Computed values

Crystal, Symmetry, System, Method, Result
trigonal Al4In2N3Sb3, P3m1, -, HISS, density of states within about 0.4 eV of the Fermi energy 0.108 states/eV per atom
tetragonal Al2Ni3PdTi2, P-4m2, under +4.5% shear between [001] and [100], PBEsol, density of states within about 0.2 eV of the Fermi energy 0.775 states/eV per atom; total energy per atom referenced to zero strain 6.272 meV per atom; σ_shear 3.705 GPa
orthorhombic chromium monoboride, -, under +2.25% shear between [001] and [010], SCAN, density of states within about 0.2 eV of the Fermi energy 0.595 states/eV per atom; mean Fermi velocity ⟨vF⟩ 3.622 10⁵ m/s; total energy per atom referenced to zero strain 2.966 meV per atom; σ_shear 5.209 GPa
orthorhombic cesium strontium bromide (CsSrBr3), Pnma, -, r²SCAN, E_form -2.40 eV atom⁻¹
IrAuSn4, P4/mmm, -, r²SCAN, phonon-limited basal-plane resistivity at 300 K 22.00 micro-ohm cm; ρph(300 K) along c 17.23 micro-ohm cm; electron-phonon coupling constant λ 0.443; electronic mean free path ℓ at 300 K 8.970 nm
BaN6, Fddd, -, B3LYP+SOC, lowest zone-center optical phonon frequency (negative if imaginary) 61.47 1/cm
cubic AuBrCs2, Fm-3m, -, r²SCAN, volume per atom 40.2 Å3/atom
monoclinic Cl2F4SrZn2, Cm, -, r²SCAN+D4, volume per atom 17.0 Å3/atom
orthorhombic Mo3Nb5, Cmmm, -, PBEsol, elastic-constant Debye temperature TD 355.1 K
monoclinic O6Sr2TiZr, C2/m, -, PBEsol, lowest zone-center optical phonon frequency (negative if imaginary) 60.92 1/cm; mean high-frequency relative permittivity 5.363; isotropically averaged refractive index n(λ → ∞) 2.316
orthorhombic Al2GaP3, Pmn21, -, HSE06, theoretical Eg (direct) 2.217 eV
monoclinic AsGaNa, C2/m, P = 3 GPa, r²SCAN, volume per atom 21.6 Å3/atom
tetragonal Ga2InN4Y, I-4, -, WC, effective mass of electrons 0.19 mₑ
monoclinic Br4CdCl2IrRb, C2, (100) in-plane biaxial strain of +1.2%, PBEsol, lowest zone-center optical phonon frequency (negative if imaginary) 32.66 1/cm; mean high-frequency relative permittivity 3.565; isotropically averaged refractive index n(λ → ∞) 1.888
MnCo2In3, P4/mmm, -, rVV10, density of states within about 0.4 eV of the Fermi energy 0.740 states/eV per atom; electron spin polarization in an energy window around EF -9.73 %; largest on-site spin moment 2.855 μ_B
trigonal As2B2GaN, P3m1, P = 1.5 GPa, PET-OMat-S (machine-learned potential), volume per atom 13.3 Å3/atom